Computed values

Q: What does LDA give for MgZrInC (magnesium zirconium indium carbide) (space group P6̄m2, No. 187)?
A: The mean density of states in a window of roughly ±0.4 eV centred on E_F is 0.291 states/eV per atom.

Task: estimate the r2SCAN+D4 result for ThAs (thorium arsenide) (space group Pm3̄m, No. 221).
Answer: mean density of states in a window of roughly ±0.4 eV centred on E_F 0.690 states/eV per atom

Task: estimate the LDA result for N replacing C (next to 6 Ta) in HfTa₃C₄ (hafnium tantalum carbide) (space group Pm3̄m, No. 221) (1 in 16).
Answer: mean density of states in a window of roughly ±0.4 eV centred on E_F 0.302 states/eV per atom

Task: estimate the r2SCAN+rVV10 result for Ag substituting for Pt in MnPtPd2Ni4 (space group P4mm) (1 in 4).
Answer: mean density of states in a window of roughly ±0.4 eV centred on E_F 0.868 states/eV per atom, spin polarization ratio near the Fermi energy -56.62 %, total spin magnetic moment of the cell 31.22 μB and maximum local spin moment 3.795 μB

Q: What does r2SCAN+rVV10 give for Hf3ZnN (space group Cmcm)?
A: The mean density of states in a window of roughly ±0.4 eV centred on E_F is 0.537 states/eV per atom.

Q: What does LDA give for B substituting for Si in WSiC2 (space group R3m) (1 in 7)?
A: The mean density of states in a window of roughly ±0.4 eV centred on E_F is 0.358 states/eV per atom.

Q: What does r²SCAN give for YB6 (space group Pm-3m)?
A: The mean density of states in a window of roughly ±0.4 eV centred on E_F is 0.113 states/eV per atom.

Task: estimate the PBE result for Ge replacing Al in intermetallic AgCuNiAl (space group F4̄3m, No. 216) (1 in 8).
Answer: mean density of states in a window of roughly ±0.4 eV centred on E_F 0.411 states/eV per atom

Q: What does PBEsol give for a neutral N interstitial in Na5NiSO2 (space group P4/mmm) (36-atom cell) (remark: doubtful)?
A: The mean density of states in a window of roughly ±0.4 eV centred on E_F is 0.291 states/eV per atom and the spin polarization ratio near the Fermi energy is -67.35 %.

Q: What does TPSS give for intermetallic TiMoAl₆ (space group C2/m, No. 12)?
A: The mean density of states in a window of roughly ±0.4 eV centred on E_F is 0.298 states/eV per atom.

Task: estimate the PBE result for intermetallic SrAl₃Ga (space group I4̄m2, No. 119).
Answer: mean density of states in a window of roughly ±0.4 eV centred on E_F 0.261 states/eV per atom and mixing energy relative to SrAl₄ and SrGa₄ in the I4/mmm structure 11.48 meV/atom

Task: estimate the r²SCAN result for Ag replacing Ru (site 2 of 3) in intermetallic Ru₅Ir (space group P6̄m2, No. 187) (20% Ag) (remark: doubtful: the average over energy may be far from the value at the Fermi level itself, and can even change the other way).
Answer: mean density of states in a window of roughly ±0.4 eV centred on E_F 0.909 states/eV per atom

Q: What does LDA give for a W substitutional in Mo (space group Im3̄m, No. 229) (1 in 32)?
A: The mean density of states in a window of roughly ±0.4 eV centred on E_F is 0.627 states/eV per atom.

Task: estimate the LAK result for ZrTi3Si8 (space group Amm2).
Answer: mean density of states in a window of roughly ±0.4 eV centred on E_F 0.257 states/eV per atom

Task: estimate the revPBE result for the neutral Co vacancy in L21 Co₂FeSi (32-atom cell) (remark: doubtful).
Answer: mean density of states in a window of roughly ±0.4 eV centred on E_F 0.719 states/eV per atom and spin polarization ratio near the Fermi energy -44.76 %

Task: estimate the PBEsol result for As replacing S in InTaS₂Se₂ (space group P2₁/c, No. 14) (12.5% As) (remark: doubtful: the average over energy may be far from the value at the Fermi level itself, and can even change the other way).
Answer: mean density of states in a window of roughly ±0.4 eV centred on E_F 0.308 states/eV per atom

Q: What does r²SCAN give for Pd (space group Fm3̄m, No. 225) (remark: doubtful)?
A: The mean density of states in a window of roughly ±0.4 eV centred on E_F is 1.539 states/eV per atom.

Task: estimate the GFN1-xTB (tight binding) result for the neutral Nb vacancy in NbWS₄ (niobium tungsten sulfide) (space group P6̄m2, No. 187) (24-atom cell).
Answer: mean density of states in a window of roughly ±0.4 eV centred on E_F 0.486 states/eV per atom

Q: What does optB88-vdW give for a neutral Al vacancy in Ti4AlC2As (space group P-6m2) (32-atom cell)?
A: The mean density of states in a window of roughly ±0.4 eV centred on E_F is 0.615 states/eV per atom.

Q: What does r²SCAN give for Ge replacing Si (next to 6 Ni, 1 Pt and 6 Si) in PtNi₃Si₄ (platinum nickel silicide) (space group R3, No. 146) (25% Ge)?
A: The mean density of states in a window of roughly ±0.4 eV centred on E_F is 0.354 states/eV per atom.

Q: What does PBEsol+SOC give for Zr2Fe (space group I4/mcm)?
A: The mean density of states in a window of roughly ±0.4 eV centred on E_F is 1.095 states/eV per atom.

Task: estimate the revPBE result for Ta replacing Mo in intermetallic WMoCuAl₅ (space group P4/mmm, No. 123) (1 in 4).
Answer: mean density of states in a window of roughly ±0.4 eV centred on E_F 0.196 states/eV per atom

Q: What does PBEsol give for Au replacing Cu in fluorite-type Al₂Cu (1 in 8)?
A: The mean density of states in a window of roughly ±0.4 eV centred on E_F is 0.277 states/eV per atom.

Task: estimate the PBE+D3(BJ) result for a neutral Sb vacancy in ZnSnAsSb (space group R3m) (28-atom cell).
Answer: mean density of states in a window of roughly ±0.4 eV centred on E_F 0.230 states/eV per atom

Task: estimate the AM05 result for hexagonal ReB₂.
Answer: mean density of states in a window of roughly ±0.4 eV centred on E_F 0.224 states/eV per atom

Q: What does PBE give for YCu (space group Pm-3m)?
A: The mean density of states in a window of roughly ±0.4 eV centred on E_F is 0.718 states/eV per atom.

Task: estimate the PBEsol result for a neutral Mg-on-Cu antisite in MgCu2 (space group Fd-3m) (24-atom cell).
Answer: mean density of states in a window of roughly ±0.4 eV centred on E_F 0.382 states/eV per atom

Q: What does WC give for the neutral Ti vacancy in ZrTi₂O (zirconium titanium oxide) (space group Cmmm, No. 65) (32-atom cell)?
A: The mean density of states in a window of roughly ±0.4 eV centred on E_F is 0.777 states/eV per atom.

Q: What does PBE give for a neutral O interstitial defect in intermetallic NbMoAl₆ (space group P4/mmm, No. 123) (32-atom cell) (remark: doubtful)?
A: The mean density of states in a window of roughly ±0.4 eV centred on E_F is 0.368 states/eV per atom.

Task: estimate the PBE result for Zr replacing Hf (next to 6 N) in Hf₂Ti₃CN₄ (space group R3m, No. 160) (16.7% Zr).
Answer: mean density of states in a window of roughly ±0.4 eV centred on E_F 0.350 states/eV per atom

Q: What does r²SCAN give for intermetallic AgAuCu₂In₈ (space group P422, No. 89)?
A: The mean density of states in a window of roughly ±0.4 eV centred on E_F is 0.334 states/eV per atom and the mixing energy relative to AgCuIn₄ and AuCuIn₄ in the I422 structure is -1.325 meV/atom.

Q: What does vdW-DF-C09 give for Ta replacing Hf in δ-HfN (1 in 16) (remark: doubtful)?
A: The mean density of states in a window of roughly ±0.4 eV centred on E_F is 0.270 states/eV per atom.